BaMn2P2 (I4/mmm), Se substituting for P, 1 in 10; revPBE (remark: doubtful: it includes the strain energy of another functional's geometry); substitution energy E_sub: 0.64 eV
tetragonal ZnPb (P4/mmm); DFT-r2SCAN (remark: doubtful: it includes the strain energy of another functional's geometry); ΔH_mix from the Fm-3m end members Pb and Zn: 216.2 meV atom⁻¹
orthorhombic TiW4(010) surface (Fmmm), 6.7 Å film; EAM (force field); surface energy γ: 2.30 J m⁻²
rhombohedral PbSiCS (R3m), isolated sheet, 2 layers; HSEsol; computed band-gap energy: 0.77 eV
hexagonal WMoN2 (P6_3/mmc), Cl substitutional on N (Cl_N), 1 in 16; DFT-PBEsol; average DOS within approximately ±0.4 eV of the Fermi level: 0.463 states/eV per atom
orthorhombic WGeSi (Cmmm); DFT-PBE; lattice parameter a: 4.654 Å; lattice parameter b: 8.075 Å; unit-cell parameter c: 4.649 Å; ρ: 10.82 g/cm³; mean nearest-neighbour distance: 2.651 Å; separation of the closest pair of atoms: 2.604 Å
RhGe, thin (100)-oriented layer, about 9 Å thick; DFT (LDA); average DOS within approximately ±0.2 eV of the Fermi level: 0.669 states/eV per atom
monoclinic InGaAl2P4(010) surface (Cm), 9.8 Å film; LAK (remark: doubtful: it includes the strain energy of another functional's geometry); surface energy γ: 0.93 J m⁻²
cubic LiCrRu2(110) surface (Fm-3m), 10.3 Å film; DFT-PBE (remark: doubtful); vacuum work function: 3.83 eV
tetragonal In2AsP (P-4m2), Se substitutional on P (Se_P) (site 1 of 2), 1 in 6; DFT-r2SCAN (remark: doubtful: it includes the strain energy of another functional's geometry); substitution energy E_sub: 0.29 eV
trigonal Al7InN8 (P3m1); DFT-r2SCAN; mixing enthalpy with respect to P63mc InN and P63mc AlN: 38.98 meV atom⁻¹
cubic AgCuNiAl (F-43m), neutral Cu vacancy (V_Cu), 32-atom cell; DFT-PBE; average DOS within approximately ±0.4 eV of the Fermi level: 0.433 states/eV per atom